First-principles data

CoTe<sub>2</sub>, isolated sheet, two layers, parallel, Te over Co / PW91 / work function 4.87 eV
CoO<sub>2</sub>, isolated sheet, two layers, turned 180°, O over O / r2SCAN+D3(BJ) / work function 8.10 eV
Ce<sub>2</sub>TeI<sub>2</sub>, isolated sheet, two layers, turned 180°, I over I / PBE+D3(BJ) / work function 3.79 eV
HfTe2, sheet, two layers, parallel, Te over Te / PBE+D3(BJ) / work function 4.72 eV
Si, isolated sheet / hybrid DFT (HSE06) / work function 4.68 eV
TaS2, sheet, two layers, parallel, S over a deeper S / r2SCAN+rVV10 / work function 5.15 eV
ZnAl2S4, sheet, two layers, turned 180°, S over S / DFT (r2SCAN) (remark: doubtful) / work function 3.02 eV
ordered In<sub>0.5</sub>Ga<sub>0.5</sub>O, isolated sheet, two layers, turned 180°, O over In / DFT-PBE (remark: doubtful) / work function 7.02 eV
HfSTe, sheet, two layers, turned 180°, Te over Hf / PBE+D3(BJ) (remark: doubtful) / work function 4.79 eV
GeSb<sub>2</sub>STe<sub>3</sub>, isolated sheet, two layers, parallel, Te over Te / DFT (LDA) (remark: doubtful: the k-mesh, or the interpolation on it, may be too coarse) / work function 4.47 eV
TaSe<sub>2</sub>, isolated sheet, two layers, turned 180°, Se over Ta / DFT (LDA) / work function 5.67 eV
TiSe2, sheet, two layers, turned 180°, Se over a deeper Se / DFT (LDA) / work function 5.59 eV